DFT (r2SCAN) run on Ti3O (110) surface (space group No. 65) finished: surface energy γ = 2.6 J m-2